Task: estimate the r2SCAN result for rhombohedral CaZr2Zn9 in R-3m.
Answer: stiffness matrix element C11 164 GPa, stiffness matrix element C12 60.3 GPa, stiffness matrix element C13 54.0 GPa, stiffness matrix element C33 170 GPa, stiffness matrix element C44 55.9 GPa and stiffness matrix element C14 -1.9 GPa

Q: What does r2SCAN give for monoclinic Sr2CaSn6 in C2/m?
A: The number of 5s electrons per tin atom in filled states is 1.6, the barycentre of the filled part of the Sn 5s band referenced to the Fermi energy is -7.29 eV, the number of 5p electrons per tin atom in filled states is 3.0 and the barycentre of the filled part of the Sn 5p band referenced to the Fermi energy is -2.67 eV.